Computed values

La2Li2O10V3 (I4/mmm) by PBE+U => enthalpy of formation -2.88 eV atom⁻¹